{"compound": "LaIBr2", "space_group": "Cmc21", "system": "+2% uniaxial strain along [100]", "method": "rVV10", "strain-induced change in total energy [meV atom⁻¹]": 1.875, "tension-positive uniaxial stress [GPa]": 0.859}
{"compound": "Ca4AsSeSCl", "space_group": "I-4m2", "system": "+1% uniaxial strain along [100], other dimensions held", "method": "PET-MAD-S 1.6 (machine-learned potential)", "strain-induced change in total energy [meV atom⁻¹]": 0.878, "tension-positive uniaxial stress [GPa]": 1.071}
{"compound": "MgCdZn₃S₅", "space_group": "No. 160", "system": "+2% isotropic strain within the (0001) plane", "method": "r2SCAN+D4", "strain-induced change in total energy [meV atom⁻¹]": 6.692, "average in-plane stress (tensile positive) [GPa]": 2.492}
{"compound": "In₂O₃", "space_group": "No. 12", "system": "+3% strain along [100], no Poisson relaxation", "method": "r2SCAN+D4", "strain-induced change in total energy [meV atom⁻¹]": 6.748, "tension-positive uniaxial stress [GPa]": 5.474}
{"compound": "Cs₂PoI₆", "space_group": "No. 87", "system": "(001) in-plane biaxial strain of +4.5%, no out-of-plane cell relaxation", "method": "BLYP+D3", "remark": "doubtful", "strain-induced change in total energy [meV atom⁻¹]": 21.70, "average in-plane stress (tensile positive) [GPa]": 1.349}
{"compound": "Sr₃Ti₂SnO₉", "space_group": "No. 164", "system": "[112̄0] axis strained uniaxially by -3.6%", "method": "PBEsol", "strain-induced change in total energy [meV atom⁻¹]": 13.46, "tension-positive uniaxial stress [GPa]": -9.801}
{"compound": "TeS₂", "space_group": "No. 5", "system": "+3.6% isotropic strain within the (100) plane", "method": "r2SCAN+D4", "strain-induced change in total energy [meV atom⁻¹]": 10.66, "average in-plane stress (tensile positive) [GPa]": 1.746}
{"compound": "NaAlAsH", "space_group": "No. 186", "system": "[112̄0] axis strained uniaxially by +1%", "method": "r2SCAN", "strain-induced change in total energy [meV atom⁻¹]": 0.541, "tension-positive uniaxial stress [GPa]": 0.925}
{"compound": "Cd₄HgS₄Te", "space_group": "No. 44", "system": "-1% isotropic strain within the (001) plane", "method": "Stillinger-Weber (force field)", "strain-induced change in total energy [meV atom⁻¹]": 1.573, "average in-plane stress (tensile positive) [GPa]": -0.963}
{"compound": "ScTlSnBr₆", "space_group": "No. 149", "system": "[11̄00] axis strained uniaxially by -1.5%", "method": "SevenNet-l3i5 (machine-learned potential)", "strain-induced change in total energy [meV atom⁻¹]": 0.215, "tension-positive uniaxial stress [GPa]": -0.114}
{"compound": "stannite-type Cu₂HgSnSe₄", "system": "[110] axis strained uniaxially by +1.5%", "method": "LDA", "strain-induced change in total energy [meV atom⁻¹]": 1.032, "tension-positive uniaxial stress [GPa]": 0.958}
{"compound": "BaVNiP2", "space_group": "I-4m2", "system": "+1.6% biaxial strain in the (110) plane", "method": "SevenNet-0 (machine-learned potential)", "strain-induced change in total energy [meV atom⁻¹]": 4.205, "average in-plane stress (tensile positive) [GPa]": 2.104}